Simulation summary

BaAg2Ga3 (space group Cmcm); DFT-r2SCAN; ε2^inter(0.5 eV) 40; ε2^inter(0.75 eV) 31; ε2^inter(1 eV) 46; ε2^inter(1.25 eV) 45; ε2^inter(1.5 eV) 34; ε2^inter(2 eV) 26
Sr2AgIn2 (space group C2/m); DFT-r2SCAN; ε2^inter(0.5 eV) 69; ε2^inter(0.75 eV) 37; ε2^inter(1 eV) 26; ε2^inter(1.25 eV) 19; ε2^inter(1.5 eV) 20; ε2^inter(2 eV) 14
Sr3Rh2Zn9 (space group Immm); DFT-r2SCAN; ε2^inter(3 eV) 8.6; ε2^inter(5 eV) 4.1
Cr2B (space group C2/m); DFT-r2SCAN; ε2^inter(0.5 eV) 89; ε2^inter(0.75 eV) 63; ε2^inter(1 eV) 42; ε2^inter(1.25 eV) 31; ε2^inter(1.5 eV) 32; ε2^inter(2 eV) 32
Cu2SnGeAs4 (space group I-4); DFT-r2SCAN; ε2^inter(0.5 eV) 27; ε2^inter(0.75 eV) 16; ε2^inter(1 eV) 21; ε2^inter(1.25 eV) 13; ε2^inter(1.5 eV) 7.2; ε2^inter(2 eV) 6.8
YNiCu2Zn (space group Imm2); DFT-r2SCAN; ε2^inter(3 eV) 10; ε2^inter(5 eV) 5.1
pyrite-type RuO2; DFT-r2SCAN; ε2^inter(3 eV) 4.6; ε2^inter(5 eV) 5.9
Ni8Al2Sn (space group C2/m); DFT-r2SCAN; ε2^inter(0.5 eV) 80; ε2^inter(0.75 eV) 52; ε2^inter(1 eV) 40; ε2^inter(1.25 eV) 32; ε2^inter(1.5 eV) 24; ε2^inter(2 eV) 16
La6AsP2Te3 (space group C2/m); r2SCAN+rVV10; ε2^inter(0.5 eV) 13; ε2^inter(0.75 eV) 6.3; ε2^inter(1 eV) 8.4; ε2^inter(1.25 eV) 3.0; ε2^inter(1.5 eV) 1.6; ε2^inter(2 eV) 1.6
NbV6Mo5 (space group Cmmm); DFT-r2SCAN; ε2^inter(0.5 eV) 68; ε2^inter(0.75 eV) 36; ε2^inter(1 eV) 29; ε2^inter(1.25 eV) 26; ε2^inter(1.5 eV) 28; ε2^inter(2 eV) 28
RhAuAl2 (space group Amm2); DFT-r2SCAN; ε2^inter(3 eV) 10; ε2^inter(5 eV) 7.4
Sr2IrAl3 (space group P6_3/mmc); DFT-r2SCAN; ε2^inter(0.5 eV) 46; ε2^inter(0.75 eV) 22; ε2^inter(1 eV) 25; ε2^inter(1.25 eV) 18; ε2^inter(1.5 eV) 17; ε2^inter(2 eV) 16
CaGa2Bi2 (space group R-3m); r2SCAN+rVV10; ε2^inter(3 eV) 21; ε2^inter(5 eV) 7.0
RuRh2Pd (space group R-3m); DFT-r2SCAN; ε2^inter(3 eV) 17; ε2^inter(5 eV) 4.0
SrMg2Cu2Sn2 (space group R-3m); DFT-r2SCAN; ε2^inter(3 eV) 24; ε2^inter(5 eV) 5.8
Zn2Ga6Sn (space group P4/mmm); DFT-r2SCAN; ε2^inter(3 eV) 6.4; ε2^inter(5 eV) 1.5
Dy3Sc2S7 (space group C2/m); DFT-r2SCAN; ε2^inter(0.5 eV) 4.0; ε2^inter(0.75 eV) 3.6; ε2^inter(1 eV) 4.2; ε2^inter(1.25 eV) 4.2; ε2^inter(1.5 eV) 3.0; ε2^inter(2 eV) 0.54
Ti2TaW6 (space group C2/m); DFT-r2SCAN; ε2^inter(0.5 eV) 104; ε2^inter(0.75 eV) 67; ε2^inter(1 eV) 49; ε2^inter(1.25 eV) 38; ε2^inter(1.5 eV) 29; ε2^inter(2 eV) 24
Ag2Au4Sb (space group I4/mmm); DFT-r2SCAN; ε2^inter(3 eV) 8.4; ε2^inter(5 eV) 5.3
Ba3Al2Sn4 (space group C2/m); DFT-r2SCAN; ε2^inter(0.5 eV) 9.5; ε2^inter(0.75 eV) 9.6; ε2^inter(1 eV) 19; ε2^inter(1.25 eV) 23; ε2^inter(1.5 eV) 20; ε2^inter(2 eV) 19
MgTiCu2 (space group Fm-3m); DFT-r2SCAN; ε2^inter(3 eV) 7.7; ε2^inter(5 eV) 7.0
AgAu14Bi (space group P4/mmm); DFT-r2SCAN; ε2^inter(0.5 eV) 133; ε2^inter(0.75 eV) 70; ε2^inter(1 eV) 44; ε2^inter(1.25 eV) 26; ε2^inter(1.5 eV) 15; ε2^inter(2 eV) 8.3
SrIr4Zn8 (space group I4/mmm); DFT-r2SCAN; ε2^inter(3 eV) 10; ε2^inter(5 eV) 7.9
Ni5GaP (space group P4/mmm); DFT-r2SCAN; ε2^inter(3 eV) 10; ε2^inter(5 eV) 6.4